| Crystal | Symmetry | System | Functional | Result |
|---|---|---|---|---|
| CaIrP | P213 | - | r2SCAN | D_calc 7.40 g cm⁻³; energy relative to competing phases -92 meV/atom; energy of cohesion 5.33 eV atom⁻¹; density of states at the Fermi energy 0.19 per eV per atom |
| HgZnBr4 | R-3m | wavelength: 355, thickness: 2000, diameter: 50, bias: 3, gap: HSE06, bands: semilocal | a photodiode's simulation (drift-diffusion, with HSE06's gap and AMSET on r2SCAN's bands) | bandwidth (BW) as a photodiode 0.46 GHz; QE at 355 nm 63 %; bandwidth × quantum efficiency 0.29 GHz; saturation photocurrent density 114.3 A/cm² |
| TiTaTe4 | P2/m | - | r2SCAN+D4 | magnetization M 0.00 μB/atom |
| SnP2Se3S3 | R3 | - | r2SCAN+rVV10, without spin-orbit coupling, over all directions | average electron effective mass 0.35 m₀ |